Calculated properties

| Formula | Functional | N-type doping limit below the conduction-band bottom [eV] | P-type doping limit above the valence-band top [eV] |
|---|---|---|---|
| B3 beryllium telluride | the study of doping limits (r²SCAN+rVV10, against HSE06's band edges) | 0.62 | -0.99 |